DFT results

crystal	case	functional	remark	transition level above valence band of amorphous Si3N4 (+2/0) [eV]
dangling-bond center on nitrogen bonded to two silicon atoms in the interfacial region of SiO₂ on Si₃N₄	z = 3.7 Å into amorphous Si₃N₄, with z = 0 at interface 2	TASK	one site in one model; the glass itself may hold the carrier; the defect moves or rebonds away from this site; the same calculation in HSE06 missed its lab check	0.06